First-principles data

crystal; space group; case; method; remark; result
InGaZnO4 (amorphous); -; "O atom (bonded to 2 In, 1 Ga and 1 Zn; 3.20 Å from the defect) at an O vacancy (charge 0; the missing O was bonded to 2 In and 1 Zn; nearest metals In at 1.7 Å, In at 2.0 Å, Zn at 2.6 Å, Ga at 3.4 Å and Ga at 3.7 Å)"; LAK on r2SCAN geometries; "such values missed their lab check; a learned potential made the glass"; quadrupole coupling C_Q of ¹⁷O -1.77 MHz
amorphous In-Zn oxide (In:Zn = 1:1); -; "O atom (of a hydroxyl; neighbours In at 2.12 Å (which has 5 O), In at 2.16 Å (5 O), Zn at 2.46 Å (5 O); H at 1.040 Å; 1.04 Å from the defect) at interstitial H (charge +1; as a hydroxyl; nearest metals Zn at 2.4 Å, In at 2.5 Å, Zn at 2.6 Å, In at 2.7 Å and Zn at 2.7 Å), 1 eV broadening, energy scale calibrated to ZnO's measured peak"; LAK with a full core hole on r2SCAN geometries; "such values missed their lab check; a learned potential made the glass; includes a lasting rearrangement of the glass"; "onset of the O K-edge absorption (where the cross-section reaches 0.25 Mb) 532.38 eV; centroid of the O K-edge absorption (over 528 to 548 eV) 539.63 eV; peak energy of the O K-edge absorption (1st of 4 peaks) 533.5 eV; peak energy of the O K-edge absorption (2nd of 4 peaks) 537.6 eV; peak energy of the O K-edge absorption (3rd of 4 peaks) 540.2 eV; peak energy of the O K-edge absorption (4th of 4 peaks) 546.4 eV"
monoclinic HfO2; P21/c; Se on O's site, on the O site with 3 Hf neighbours at a mean 2.08 Å, net spin 0 μB at charge +4 and 1 μB at charge +3, in a metastable form at charge +4; r2SCAN; "it has rearranged away from the named sites; one charge is never the lowest (negative U); such values missed their lab check"; emission width at 0 K (electron capture at charge +4) 0.55 eV
amorphous In-Zn oxide (In:Zn = 1:3); -; Zn atom (bonded to 5 O at 1.94 to 2.15 Å), defect-free, quenched sample 2; LAK on r2SCAN geometries; "such values missed their lab check; a learned potential made the glass"; quadrupole coupling C_Q of ⁶⁷Zn -14.6 MHz
CF3 bound to hydroxylated α-Al2O3(0001), areal density of bridging OH 15.3/nm²; -; undissociated, 0.73 molecules/nm²; r2SCAN+rVV10; -; "net Bader charge on the adsorbate -0.04 e; vacuum level shift on adsorption 0.33 eV; magnitude of the adsorbate's Hirshfeld spin moment 0.92 μB"
CH2C(CH2)CH2O + O → CH2C(CH)CH2O + OH reaction with all species adsorbed on Ru(10-15); -; -; optB88-vdW//rev-vdW-DF2; the same calculation in rev-vdW-DF2 missed its lab check; activation barrier from the separately adsorbed reactants 1.79 eV
beta-Si3N4; No. 176; zirconium-on-silicon substitution (ZrSi), uncharged defects, concentration 1×10^20 cm^-3; HSE06 (partly with r2SCAN force constants) + T-matrix and Boltzmann transport; "the same calculation in r2SCAN missed its lab check; this method makes the pure crystal's conductivity far too high"; "mean phonon-defect scattering rate from the mass change alone (2 THz) 0.78 ns⁻¹; mean phonon-defect scattering rate from the mass change alone (3 THz) 6.8 ns⁻¹; mean phonon-defect scattering rate from the mass change alone (4 THz) 23 ns⁻¹; mean phonon-defect scattering rate from the mass change alone (6 THz) 150 ns⁻¹; mean phonon-defect scattering rate from the mass change alone (8 THz) 88 ns⁻¹; mean phonon-defect scattering rate from the mass change alone (12 THz) 59 ns⁻¹"
H2 dissociation (H2* → 2 H*) on Rh(111) with 9.9 preadsorbed CO per nm²; -; 1.01 nm² surface supercell; optB88-vdW//rev-vdW-DF2; not checked against measurements; reaction energy (each species adsorbed separately) -0.49 eV
gaseous MoO2I; -; name: iododioxomolybdenum; B2GP-PLYP-D3(BJ)//ωB97X-D3(BJ); "not checked against measurements; spin-contaminated; probably a little low, as the bonds to iodine come out too short"; anion vertical detachment energy 2.78 eV
a-SiO2 slab with 4.1 surface OH per nm²; -; reaction O-H* + AlMe2(OiPr) → O-AlMe2* + iPrOH (AlMe2(OiPr) = isopropoxodimethylaluminium), at a gas pressure of 10 Pa, in a 1.45 nm² simulation cell; transition-state theory on rev-vdW-DF2//r2SCAN+rVV10; "not checked against measurements; an upper limit; one patch of a glass that a learned potential made; the slab has a lower form"; "Arrhenius activation energy of desorption of the gaseous product (250 °C) 0.75 eV; log10 of the rate constant of desorption of the gaseous product in s⁻¹ (250 °C) 9.7"
Ti–Sb pair (neutral atoms, isolated); -; lowest state found, referenced to the free atoms; scalar-relativistic r2SCAN; "not checked against measurements; r2SCAN's free Ti atom has a configuration that isn't the lowest in CCSD(T)"; "interaction energy (1 Å apart) 167.3 eV; interaction energy (1.1 Å apart) 112.7 eV; interaction energy (1.2 Å apart) 74.79 eV; interaction energy (1.3 Å apart) 49.31 eV; interaction energy (1.4 Å apart) 32.68 eV; interaction energy (1.5 Å apart) 21.62 eV"
V_O in amorphous In-Ga-Zn-O (In:Ga:Zn = 1:3:2 at. ratio); -; 168-atom supercell, sample 2; HSE06 (relaxed in HSE06) + transition-state theory with r2SCAN prefactors; "a learned potential made the glass; not checked against measurements"; "log10 of the defect's diffusivity in cm²/s (at 100 °C, Fermi level at the conduction band minimum, with trapping at charge 0) -27.4; log10 of the defect's diffusivity in cm²/s (at 200 °C, Fermi level at the conduction band minimum, with trapping at charge 0) -21.8; log10 of the defect's diffusivity in cm²/s (at 300 °C, Fermi level at the conduction band minimum, with trapping at charge 0) -18.2; log10 of the defect's diffusivity in cm²/s (at 400 °C, Fermi level at the conduction band minimum, with trapping at charge 0) -15.6"
gas-phase dissociative electron attachment e⁻ + GaHEt2 → GaEt2 + H⁻; -; -; r2SCAN-D4//ωB97X-D3(BJ); not checked against measurements; thermochemical threshold energy at 0 K 2.61 eV
ZrO2 + 6.25 at.% Y (cation basis), orthorhombic Pbca, antipolar, with 1.56% of O sites empty to balance the dopant charge; -; on a (111) polar-phase template at +1% epitaxial strain, in its own energetically favored orientation, one Zr30Y2O63 quasirandom configuration; r2SCAN; not checked against measurements; "shortest edge of the pseudocubic cell 5.090 Å; middle edge of the pseudocubic cell 5.147 Å; longest edge of the pseudocubic cell 5.300 Å"
2H-MoS2; No. 194; hydrogen-fluorine pair (H_i–F_S), 2H phase, at the experimental lattice parameters, q = 0; r2SCAN; such values missed their lab check, which had only other elements; "initial-state S 2p binding-energy shift from the perfect crystal (one atom 3.6 Å from the defect's centre) -0.01 eV; initial-state S 2p binding-energy shift from the perfect crystal (mean over 2 atoms 3.7 Å from the defect's centre) -0.01 eV; initial-state Mo 3d binding-energy shift from the perfect crystal (one atom 4.1 Å from the defect's centre) 0.00 eV; initial-state S 2p binding-energy shift from the perfect crystal (mean over 2 atoms 4.3 Å from the defect's centre) -0.13 eV; initial-state S 2p binding-energy shift from the perfect crystal (mean over 2 atoms 4.4 Å from the defect's centre) 0.12 eV; initial-state Mo 3d binding-energy shift from the perfect crystal (one atom 4.9 Å from the defect's centre) -0.09 eV"
electron-impact ion-pair formation from gas-phase HfOBr2 giving HfBr2⁺ and O⁻; -; -; CCSD(T)//ωB97X-D3(BJ); not checked against measurements; thermochemical threshold energy at 0 K 13.44 eV
one sodium atom on a suspended hexagonal BN single layer with a four-atom nanopore centred on a missing N site, its three neighbours also missing; -; -; r2SCAN+rVV10; "not checked against measurements; leaving the opening costs more"; "barrier to pass through the sheet from where it lands 0.01 eV; barrier to pass through the sheet from its deepest site 0.17 eV"
polar o-phase HfO2 with Ce on 6.25% of cation sites, the dopants occupying neighbouring cation planes one after another, perpendicular to the Pca2_1 c axis; -; stress-free Hf30Ce2O64 cell, monodomain, 1 = long axis, 3 = polarization direction with fluorite as the nonpolar reference; r2SCAN; not checked against measurements; "elastic constant C11 370 GPa; elastic constant C22 407 GPa; elastic constant C33 397 GPa; elastic constant C23 135 GPa; elastic constant C13 110 GPa; elastic constant C12 146 GPa"
reaction Co(CO)2(NO)(PH3)⁺(g) → Co(CO)(NO)(PH3)(g) + CO⁺(g); -; -; ωB97M-V//ωB97X-D3(BJ); "not checked against measurements; spin-contaminated"; dissociation energy at 0 K 8.39 eV
phosphorus-doped oxide (PSG) with 1 P per 8 Si (Si32P4O74 cell); -; reaction Si-O + NH3 → Si-NH2 + H-O of one molecule with one Si-O bond, bond with the minimum transition-state energy among those sampled; r2SCAN on r2SCAN+rVV10 geometries; "barely checked against measurements; the glass is a bond-switching model; probably about 0.2 eV too low, to judge by coupled cluster on molecules; a higher saddle may lie on the way"; activation barrier (from the molecule's lowest state beside the bond) 1.08 eV
the reaction Al(CH3CH(CH2)CH3)(Cp)* → Al(CH3CH(CH2)CH3)* + (Cp)* on Al/Sc-terminated Al3Sc(111); -; -; harmonic transition-state theory on optB88-vdW//rev-vdW-DF2; the same calculation in rev-vdW-DF2 missed its lab check on barriers; "log10 of the forward rate constant in s⁻¹ (200 °C) 10.4; log10 of the forward rate constant in s⁻¹ (300 °C) 10.8; log10 of the forward rate constant in s⁻¹ (400 °C) 11.0; log10 of the backward rate constant in s⁻¹ (300 °C, per site at unit coverages) 3.3"
aqueous cleavage of the Si-O bond of Si(OSi(OH)3)2F-OSi(OH)3 (a cluster model of SiO2) by HF2⁻; -; microsolvated by 3 extra waters, 1 mol/L etchant, associative route; ωB97M-V/SMD//B3LYP-D4; this method missed its lab check; electronic energy of the product complex relative to the separated reactants -76.7 kJ/mol
180° DW on (010) in o-Hf0.5Zr0.5O2 (Pca21); -; with the tetragonal pattern reversed and the polar layers in register, which is locally Pbca, cations ordered in planes that alternate along c, at -2% biaxial strain across the polar axis; r2SCAN+rVV10; not checked against measurements; "theoretical band gap (of a single domain, on the supercell's k-mesh) 4.52 eV; theoretical band gap (with the walls, on the supercell's k-mesh) 4.50 eV; valence band edge relative to a single domain's -0.01 eV; conduction band edge relative to a single domain's -0.03 eV"
O-site N with added H close to the a-HfO2/a-In3GaZn2O8 interface; -; depth in a-In3GaZn2O8 = 6.4 Å, relative to interface 1; HSE06; one site in one model; net spin moment (charge state 0) 0.00 μB
reaction Ti(N(CH3)2)Cl2* → Ti(N(CH3)2)Cl* + Cl* on Al-terminated Al3Ti(110); -; -; rev-vdW-DF2; -; "Ti-Cl distance in the transition state (breaking bond) 3.25 Å; magnitude of the transition state's imaginary frequency (rigid slab) 77 cm-1; net Bader charge on the adsorbate in the transition state -1.27 e; zero-point correction to the forward barrier -0.04 eV"
a-InZnO (In:Zn = 2:1); -; "H atom (neighbours In at 1.82 Å (which has 4 O), In at 2.10 Å (6 O); nearest O at 2.42 and 2.65 Å) at interstitial H (charge -1; as H on metal; nearest metals In at 1.8 Å, In at 2.1 Å, In at 2.7 Å, Zn at 3.1 Å and Zn at 3.4 Å)"; LAK on r2SCAN geometries; "such values missed their lab check, which had only other elements; a learned potential made the glass; usually not the lowest form at this charge"; "quadrupole coupling C_Q of ²H 0.042 MHz; field-gradient asymmetry η 0.65"
gaseous Mo(MeCp)(CO)(NO); -; name: carbonyl(methylcyclopentadienyl)(nitrosyl)molybdenum; r2SCAN-D4//ωB97X-D3(BJ); not checked against measurements; "vertical electron affinity 1.18 eV; adiabatic electron affinity 1.49 eV; anion vertical detachment energy 1.96 eV"
Y2Zn17; No. 166; r2SCAN lattice parameters and atomic positions; r2SCAN + spin-orbit coupling; -; "product ρλ of resistivity and mean free path (constant mean free path, along a) 19.9 ×10⁻¹⁶ Ω m²; product ρλ of resistivity and mean free path (constant mean free path, along c) 18.9 ×10⁻¹⁶ Ω m²; product ρλ of resistivity and mean free path (constant mean free path, from the conductivity's mean over directions) 19.6 ×10⁻¹⁶ Ω m²"
BPSG with an atomic ratio B:P:Si = 3:2:14 (modeled as Si28B6P4O75); -; reaction P-O + HF → P-F + H-O of one molecule with one P-O bond, one scissile bond (1.56 Å, chosen for a low TS), attacked P center bound to 4 O, leaving-group O to 1 P and 1 Si at 147° to the scissile bond; PBE0-D3(BJ) on r2SCAN+rVV10 geometries; the glass is a bond-switching model; "theoretical gap of the cell at Γ (before the molecule comes) 7.63 eV; theoretical gap of the cell at Γ (with the molecule beside it, before it reacts) 7.64 eV; theoretical gap of the cell at Γ (in the product) 7.64 eV"
the third intermediate in the aqueous cleavage of the Si-N bond of Si(NH2)2F-NHSiH3 (a cluster model of silicon nitride) by water (helped by NH3); -; "3 further explicit waters, etchant at 1 mol/L, associative path; at this point: adduct"; ωB97M-V/SMD//B3LYP-D4; -; "Si-N Wiberg bond order (bond to the leaving group) 0.74; intrinsic atomic orbital charge on the central Si 1.77 e; intrinsic atomic orbital charge on the leaving N -1.18 e; Si-O Wiberg bond order (new bond) 0.82"
O vacancy near the interface of HfO2/SiO2 on the Si(001) substrate; -; 4.5 Å from interface 2 (first SiO2/HfO2 interface), on the a-HfO2 side, 3 Hf in the site's coordination shell; TASK; "one site in one model; one charge is only metastable; the glass itself may hold the carrier; a nearby site is lower; a lower state of another sort isn't counted; not converged with the cell's size; a lower structure may be missing; the same calculation in HSE06 missed its lab check"; transition level above valence band of Si (+2/+1) 1.37 eV
a-InGaO (In:Ga = 1:2); -; "O atom (bonded to 1 In and 2 Ga; 2.88 Å from the defect) at interstitial H (charge -1; as H on metal; nearest metals Ga at 1.5 Å, In at 3.0 Å, In at 3.0 Å, Ga at 3.1 Å and Ga at 3.2 Å)"; r2SCAN; "such values missed their lab check; a learned potential made the glass; usually not the lowest form at this charge"; "quadrupole coupling C_Q of ¹⁷O 4.82 MHz; field-gradient asymmetry η 0.27"